Calculated properties

At the r²SCAN level, Hf2Ru5InB2 in P4/mbm shows a reflection dip wavelength λ_dip of 710 nm and a minimum reflectance of the dip of 42 %.

According to r²SCAN, Zr2PdPtAl2 in P-6m2, hexagonal has a reflection dip wavelength λ_dip of 530 nm and a minimum reflectance of the dip of 49 %.

According to r²SCAN, SrCaRh2Ge2 in P4mm, tetragonal has a reflection dip wavelength λ_dip of 460 nm and a minimum reflectance of the dip of 36 %.

According to r²SCAN, LaMg3Al8 in P3m1, trigonal has a reflection dip wavelength λ_dip of 630 nm and a minimum reflectance of the dip of 74 %.